{"compound": "As2 Cd1 Fr2 Zn1", "space_group": "P-6m2", "system": "+1.5% biaxial strain in the (0001) plane, other dimensions held", "method": "PET-MAD-S 1.6 (machine-learned potential)", "energy relative to the unstrained cell [meV/atom]": 4.334, "mean in-plane stress, positive in tension [GPa]": 1.289}